Calculated properties

normal near-interfacial Ge-Ge bond in a nitrided-GeO2-on-Ge structure ((001) orientation), 1.1 Å into the Ge from interface 2, at a site bonded to 3 Ge + 1 N
functional: TASK
remark: one site in one model; one charge is only metastable; its rebonding leaves an atom further out short of a bond; the same calculation in HSE06 missed its lab check
defect level (+2/+1) above E_V of germanium: -0.14 eV
defect level (+1/0) above E_V of germanium: -1.75 eV